Relaxed structures from a DFT study of these cases:
- bis(ethylbenzene)molybdenum adsorbed on α-cristobalite SiO2(101) with 4.9 Cl per nm²
- the reaction Mo(PhEt)2 → Mo(PhEt)* + PhEt (Mo(PhEt)2 = bis(ethylbenzene)molybdenum) on α-cristobalite SiO2(101) with 4.9 Cl per nm²

They can include metastable forms and reference structures, such as a clean host or a free molecule. Learned potentials proposed many of the starting structures, and made any amorphous part.

A slab (C8Cl8H18MoO56Si32), relaxed in r2SCAN+rVV10 with the first 40 atoms held:
123
Lattice="12.8567 0 0 -2.0524 12.6918 0 0 0 32.5" pbc="T T F"
H 7.08 2.814 6
H 3.353 5.987 6
H -0.375 9.16 6
H 8.755 12.333 6
H 1.73 0.184 6.474
H 10.859 3.357 6.474
H 7.132 6.53 6.474
H 3.405 9.703 6.474
O 5.86 1.102 7.332
O 2.133 4.275 7.332
O 11.262 7.448 7.332
O 7.535 10.621 7.332
Si 6.589 2.542 7.355
Si 2.862 5.715 7.355
Si -0.866 8.888 7.355
Si 8.264 12.061 7.355
Si 2.254 0.295 7.843
O 9.267 0.518 7.774
Si 11.383 3.467 7.843
O 5.539 3.691 7.774
Si 7.656 6.64 7.843
O 1.812 6.864 7.774
Si 3.929 9.813 7.843
O 10.941 10.037 7.774
O 0 2.816 7.898
O 9.129 5.989 7.898
O 5.402 9.162 7.898
O 1.675 12.335 7.898
Si 5.232 0.017 8.345
O 2.383 1.84 8.29
Si 1.505 3.19 8.345
O 11.512 5.013 8.29
Si 10.634 6.363 8.345
O 7.785 8.186 8.29
Si 6.907 9.536 8.345
O 4.058 11.358 8.29
O 7.806 2.577 8.414
O 4.078 5.75 8.414
O 0.351 8.923 8.414
O 9.481 12.096 8.414
Si 9.101 1.716 8.838
Si 5.377 4.892 8.844
Si 1.649 8.065 8.842
Si 10.779 11.238 8.845
O 10.405 2.671 8.866
O 6.68 5.848 8.865
O 2.952 9.02 8.866
O -0.774 12.193 8.865
O 5.263 0.64 9.838
O 1.535 3.83 9.832
O 10.691 7.005 9.83
O 6.934 10.156 9.839
O 8.878 1.075 10.299
O 5.19 4.288 10.328
O 1.447 7.456 10.321
O 10.582 10.652 10.334
O 0.317 2.087 11.324
Si 1.036 3.532 11.337
O 9.416 5.283 11.283
Si 10.167 6.714 11.327
Si 4.778 0.374 11.354
O 5.701 8.459 11.392
Si 6.442 9.893 11.354
O 2.007 11.621 11.395
O 11.036 0.582 11.741
Si 9.564 1.244 11.75
O 3.729 1.517 11.793
O 7.312 3.784 11.837
Si 5.836 4.443 11.802
O -0.026 4.654 11.808
O 3.578 6.947 11.803
Si 2.102 7.603 11.79
O 9.127 7.862 11.773
O -0.14 10.149 11.806
Si -1.619 10.796 11.806
O 5.41 11.051 11.797
O 9.735 2.812 12.085
Si 8.833 4.131 12.244
O 5.981 5.997 12.213
O 2.244 9.154 12.21
Si 12.504 0.98 12.285
Si 5.061 7.315 12.329
Si 1.349 10.487 12.331
O -1.491 12.345 12.252
O 6.03 0.448 12.369
O 2.28 3.593 12.362
O 11.386 6.723 12.387
O 7.696 9.946 12.368
O 8.628 0.513 12.834
Si 3.565 2.74 12.839
O 4.878 3.675 12.841
Si -0.166 5.889 12.843
O 1.142 6.826 12.825
Si 8.975 9.078 12.832
O 10.295 10 12.84
Si 5.257 12.277 12.842
Cl 12.358 1.692 14.203
Cl 8.977 4.712 14.197
Cl 4.988 7.933 14.251
Cl 1.292 11.102 14.254
Cl 3.282 2.072 14.717
Cl 8.702 8.376 14.7
Cl 4.992 11.608 14.723
Cl -0.363 5.252 14.779
H 7.668 1.814 15.52
Mo 10.781 3.417 15.612
H 7.175 3.392 16.115
H 9.781 0.723 16.388
C 7.664 2.458 16.408
C 10.061 1.702 16.766
C 9.083 2.738 16.818
H 12.158 1.185 17.05
C 11.411 1.965 17.149
H 5.828 1.595 17.194
C 9.48 4.034 17.277
H 8.754 4.842 17.272
C 6.854 1.786 17.517
C 11.81 3.267 17.55
C 10.837 4.313 17.603
H 7.305 0.834 17.802
H -0.009 3.468 17.788
H 11.13 5.321 17.875
H 6.82 2.416 18.408

A slab (C8Cl8H18MoO56Si32), relaxed in r2SCAN+rVV10 with the first 40 atoms held:
123
Lattice="12.8567 0 0 -2.0524 12.6918 0 0 0 32.5" pbc="T T F"
H 7.08 2.814 6
H 3.353 5.987 6
H -0.375 9.16 6
H 8.755 12.333 6
H 1.73 0.184 6.474
H 10.859 3.357 6.474
H 7.132 6.53 6.474
H 3.405 9.703 6.474
O 5.86 1.102 7.332
O 2.133 4.275 7.332
O 11.262 7.448 7.332
O 7.535 10.621 7.332
Si 6.589 2.542 7.355
Si 2.862 5.715 7.355
Si -0.866 8.888 7.355
Si 8.264 12.061 7.355
Si 2.254 0.294 7.843
O 9.266 0.518 7.774
Si 11.383 3.467 7.843
O 5.539 3.691 7.774
Si 7.656 6.64 7.843
O 1.812 6.864 7.774
Si 3.929 9.813 7.843
O 10.942 10.037 7.774
O 0 2.816 7.898
O 9.129 5.989 7.898
O 5.402 9.162 7.898
O 1.675 12.335 7.898
Si 5.232 0.017 8.345
O 2.383 1.84 8.29
Si 1.505 3.19 8.345
O 11.512 5.013 8.29
Si 10.634 6.363 8.345
O 7.785 8.186 8.29
Si 6.907 9.536 8.345
O 4.058 11.358 8.29
O 7.806 2.577 8.414
O 4.078 5.75 8.414
O 0.351 8.923 8.414
O 9.48 12.096 8.414
Si 9.101 1.715 8.838
Si 5.377 4.892 8.845
Si 1.649 8.065 8.842
Si 10.778 11.239 8.846
O 10.405 2.671 8.866
O 6.68 5.848 8.865
O 2.953 9.02 8.866
O -0.774 12.194 8.865
O 5.264 0.642 9.837
O 1.534 3.829 9.832
O 10.69 7.003 9.831
O 6.936 10.157 9.839
O 8.878 1.075 10.3
O 5.191 4.289 10.329
O 1.447 7.457 10.321
O 10.582 10.655 10.336
O 0.306 2.101 11.335
Si 1.033 3.542 11.338
O 9.41 5.295 11.301
Si 10.165 6.723 11.33
Si 4.774 0.383 11.353
O 5.697 8.47 11.396
Si 6.44 9.902 11.353
O 1.996 11.634 11.397
O 11.033 0.585 11.748
Si 9.562 1.249 11.751
O 3.729 1.533 11.785
O 7.31 3.788 11.845
Si 5.836 4.449 11.804
O -0.024 4.672 11.801
O 3.578 6.953 11.804
Si 2.103 7.612 11.789
O 9.13 7.88 11.765
O -0.143 10.153 11.811
Si -1.621 10.804 11.808
O 5.41 11.064 11.789
O 9.736 2.819 12.079
O 5.983 6.005 12.208
O 2.247 9.166 12.2
O -1.489 12.355 12.249
Si 12.5 0.986 12.292
Si 8.831 4.134 12.253
Si 5.061 7.322 12.33
Si 1.347 10.494 12.331
O 6.025 0.455 12.371
O 2.276 3.603 12.364
O 11.385 6.737 12.39
O 7.692 9.956 12.371
O 8.622 0.525 12.836
Si 3.562 2.751 12.837
O 4.873 3.688 12.844
Si -0.166 5.903 12.84
O 1.141 6.843 12.827
Si 8.973 9.088 12.831
O 10.29 10.015 12.845
Si 5.254 12.285 12.84
Cl 12.355 1.688 14.214
Cl 8.976 4.69 14.215
Cl 4.987 7.932 14.255
Cl 1.294 11.099 14.258
Cl 3.28 2.072 14.712
Cl 8.7 8.373 14.694
Cl 4.99 11.604 14.717
Cl -0.355 5.26 14.774
H 7.728 1.73 15.622
Mo 10.803 3.431 15.629
H 7.211 3.325 16.148
H 9.877 0.729 16.464
C 7.718 2.413 16.48
C 10.138 1.721 16.822
C 9.134 2.734 16.866
H 12.248 1.258 17.1
C 11.484 2.023 17.186
H 5.904 1.552 17.318
C 9.505 4.047 17.297
H 8.759 4.836 17.293
C 6.927 1.78 17.625
C 11.855 3.342 17.556
C 10.858 4.365 17.602
H 0.035 3.574 17.774
H 11.129 5.386 17.848
H 7.4 0.852 17.953
H 6.885 2.451 18.484

A slab (C16Cl8H28MoO56Si32), relaxed in r2SCAN+rVV10 with the first 40 atoms held:
141
Lattice="12.8567 0 0 -2.0524 12.6918 0 0 0 32.5" pbc="T T F"
H 7.08 2.814 6
H 3.353 5.987 6
H -0.375 9.16 6
H 8.755 12.333 6
H 1.73 0.184 6.474
H 10.859 3.357 6.474
H 7.132 6.53 6.474
H 3.405 9.703 6.474
O 5.86 1.102 7.332
O 2.133 4.275 7.332
O 11.262 7.448 7.332
O 7.535 10.621 7.332
Si 6.589 2.542 7.355
Si 2.862 5.715 7.355
Si -0.866 8.888 7.355
Si 8.264 12.061 7.355
Si 2.254 0.294 7.843
O 9.266 0.518 7.774
Si 11.383 3.467 7.843
O 5.539 3.691 7.774
Si 7.656 6.64 7.843
O 1.812 6.864 7.774
Si 3.929 9.813 7.843
O 10.942 10.037 7.774
O 0 2.816 7.898
O 9.129 5.989 7.898
O 5.402 9.162 7.898
O 1.675 12.335 7.898
Si 5.232 0.017 8.345
O 2.383 1.84 8.29
Si 1.505 3.19 8.345
O 11.512 5.013 8.29
Si 10.634 6.363 8.345
O 7.785 8.186 8.29
Si 6.907 9.536 8.345
O 4.058 11.358 8.29
O 7.806 2.577 8.414
O 4.078 5.75 8.414
O 0.351 8.923 8.414
O 9.48 12.096 8.414
Si 9.103 1.718 8.843
Si 5.376 4.892 8.842
Si 1.649 8.065 8.843
Si 10.778 11.238 8.845
O 10.407 2.673 8.866
O 6.68 5.847 8.865
O 2.953 9.02 8.866
O -0.775 12.193 8.866
O 5.263 0.653 9.832
O 1.538 3.826 9.832
O 10.676 6.982 9.836
O 6.938 10.161 9.836
O 8.902 1.11 10.322
O 5.177 4.289 10.323
O 1.447 7.466 10.327
O 10.581 10.642 10.331
Si 4.764 0.391 11.343
Si 1.035 3.564 11.341
Si 10.168 6.743 11.348
O 0.308 2.121 11.363
O 9.427 5.31 11.407
O 5.707 8.478 11.404
Si 6.444 9.913 11.352
O 1.983 11.642 11.368
O 9.133 7.913 11.74
O 11.039 0.617 11.801
Si 9.565 1.279 11.786
O 3.719 1.54 11.782
O 7.312 3.792 11.799
Si 5.839 4.453 11.788
O -0.007 4.717 11.775
O 3.584 6.968 11.799
Si 2.108 7.625 11.793
O -0.146 10.144 11.816
Si -1.624 10.796 11.802
O 5.404 11.073 11.772
O 9.718 2.837 12.177
O 5.985 6.009 12.194
O 2.253 9.181 12.203
O -1.478 12.352 12.215
Si 12.525 0.987 12.312
Si 8.797 4.149 12.324
Si 5.068 7.325 12.327
Si 1.346 10.506 12.315
O 6.013 0.458 12.363
O 2.282 3.625 12.364
O 11.414 6.803 12.375
O 7.692 9.983 12.371
O 8.613 0.526 12.845
Si 3.567 2.766 12.828
O 4.885 3.69 12.836
Si -0.162 5.934 12.832
O 1.158 6.859 12.843
Si 8.964 9.099 12.83
Si 5.244 12.289 12.826
O 10.285 10.025 12.851
Cl 12.466 1.644 14.223
Cl 1.307 11.161 14.229
Cl 8.731 4.715 14.263
Cl 4.99 7.921 14.258
Cl 3.299 2.098 14.711
Cl -0.428 5.231 14.703
Cl 8.664 8.328 14.659
Cl 4.961 11.597 14.698
H -0.965 8.938 14.965
H 10.777 11.644 15.253
H 8.37 12.357 15.251
H 0.377 8.351 15.96
C -0.665 8.679 15.984
C 10.09 11.245 15.993
C 8.73 11.65 15.992
H 11.577 7.835 16.301
H -0.216 10.7 16.6
H 1.82 0.898 16.8
C -0.851 9.872 16.923
C 10.579 10.336 16.966
C 7.844 11.143 16.972
H 6.811 11.466 16.988
H -0.328 2.2 17.084
C 1.925 0.881 17.889
H 3.708 2.131 17.901
H -0.529 9.602 17.934
C 9.678 9.838 17.945
C 12.348 1.589 17.964
C 8.319 10.238 17.951
Mo 9.618 12.113 18.036
H 10.252 2.138 18.114
H 2.196 3.027 18.079
H 0.42 12.659 18.139
C 2.715 2.106 18.353
C 0.557 0.82 18.505
C 11.059 1.561 18.551
H 10.045 9.155 18.704
H 7.647 9.863 18.714
H 2.834 2.102 19.438
C 0.303 0.023 19.651
C 10.818 0.754 19.687
H 9.827 0.709 20.122
H -0.95 12.107 20.061
C 9.817 12.673 20.236
H 9.634 12.038 21.095
